Computed values

At the r2SCAN meta-GGA level, CaAu₁₀Zn₂ (No. 69) shows an unscreened Drude ħω_p of 5.39 eV, a lowest principal unscreened plasma frequency of 5.10 eV, a quasi-static Q_LSPR (−ε_1/ε_2) at 633 nm of 1.4, a fraction of incident sunlight absorbed by an opaque specimen of 26 %, a T_lum (film thickness 10 nm) of 36 % and a width of the hyperbolic region of 0.00 eV.

At the r2SCAN meta-GGA level, In₂Hf₃S₆ (No. 12) shows an unscreened Drude ħω_p of 2.85 eV, a lowest principal unscreened plasma frequency of 1.07 eV, a lowest bulk plasmon energy of 8.97 eV, a fraction of incident sunlight absorbed by an opaque specimen of 65 %, a T_lum (film thickness 10 nm) of 70 % and a width of the hyperbolic region of 0.56 eV.

At the r2SCAN meta-GGA level, La2Cu4AgSn3 (P-4m2) shows an unscreened Drude ħω_p of 4.06 eV, a lowest principal unscreened plasma frequency of 3.13 eV, a lowest bulk plasmon energy of 12.69 eV, a fraction of incident sunlight absorbed by an opaque specimen of 44 %, a T_lum (film thickness 10 nm) of 30 % and a width of the hyperbolic region of 0.00 eV.

At the r2SCAN meta-GGA level, Nb3B3C (Cmcm) shows an unscreened Drude ħω_p of 4.13 eV, a lowest principal unscreened plasma frequency of 2.56 eV, a lowest bulk plasmon energy of 23.16 eV, a quasi-static Q_LSPR (−ε_1/ε_2) at 633 nm of 0.02, a fraction of incident sunlight absorbed by an opaque specimen of 40 % and a T_lum (film thickness 10 nm) of 17 %.

According to r2SCAN meta-GGA, V₃W (No. 123) has an unscreened Drude ħω_p of 5.86 eV, a lowest principal unscreened plasma frequency of 5.43 eV, a lowest bulk plasmon energy of 11.74 eV, a fraction of incident sunlight absorbed by an opaque specimen of 36 %, a T_lum (film thickness 10 nm) of 19 % and a width of the hyperbolic region of 0.00 eV.

According to r2SCAN meta-GGA, ordered Mg₀.₅Zn₄.₅Ag (No. 166) has an unscreened Drude ħω_p of 4.64 eV, a lowest principal unscreened plasma frequency of 4.41 eV, a lowest bulk plasmon energy of 11.00 eV, a quasi-static Q_LSPR (−ε_1/ε_2) at 633 nm of 0.40, a fraction of incident sunlight absorbed by an opaque specimen of 29 % and a T_lum (film thickness 10 nm) of 11 %.

At the r2SCAN+U level, BaSrCaFeO6 (F-43m) shows an unscreened Drude ħω_p of 1.67 eV, a lowest bulk plasmon energy of 0.96 eV, a photon-energy span of the clear window above the plasmon of 0.00 eV, a fraction of incident sunlight absorbed by an opaque specimen of 78 %, a T_lum (film thickness 10 nm) of 77 % and a ⟨ε_2^inter⟩ (800–2500 nm) of 1.9.

According to r2SCAN meta-GGA, TiNb2Ga2 (P4/mbm) has an unscreened Drude ħω_p of 3.74 eV, a lowest principal unscreened plasma frequency of 3.02 eV, a lowest bulk plasmon energy of 6.35 eV, a fraction of incident sunlight absorbed by an opaque specimen of 47 %, a T_lum (film thickness 10 nm) of 27 % and a width of the hyperbolic region of 0.00 eV.